[HSE06@PBE] hexagonal ordered AlSe₀.₅S₀.₅ in P-6m2, at the lattice parameters of Ga₂SeS: calculated bandgap energy = 1.81 eV
[DFT (PBE)] tetragonal AsFeLi in P4/nmm, at the lattice parameters of MnFeAs: calculated bandgap energy = 0.00 eV
[DFT (PBE)] tetragonal CN₃Ti₄ in P4/mmm, -2% [001] uniaxial strain: calculated bandgap energy = 0.00 eV
[SCAN] orthorhombic Cs₂O₃Pb in Cmcm, +3% equibiaxial strain in (001): calculated bandgap energy = 1.84 eV
[r2SCAN meta-GGA] orthorhombic O₄SnW in Pnna, +2.4% equibiaxial strain in (010): calculated bandgap energy = 1.73 eV; vs measured: unstrained O4SnW (α, Pnna): band gap 1.7 eV (approximate)
[RPBE] monoclinic ordered Ta₀.₅Nb₀.₅N in C2/m: calculated bandgap energy = 0.00 eV
[optB88-vdW] tausonite (O₃SrTi): calculated bandgap energy = 1.83 eV; vs measured: band gap 3.2 eV (bulk)
[rev-vdW-DF2] hexagonal MoSe₈V₂W in P-6m2, at the lattice parameters of V₂WMoS₈: calculated bandgap energy = 0.00 eV
[HSE06@PBE] CsLiZnF4 in P4/mmm: calculated bandgap energy = 6.33 eV
[HSE06@PBE] rhombohedral ordered MgS₀.₅Se₀.₅ in R-3m: calculated bandgap energy = 2.95 eV
[HSE06 hybrid DFT] rock salt LaP: calculated bandgap energy = 0.00 eV
[PBE0@PBE] rhombohedral LaO₆RuSr₂ in R-3, -1.5% equibiaxial strain in (11-20): calculated bandgap energy = 3.01 eV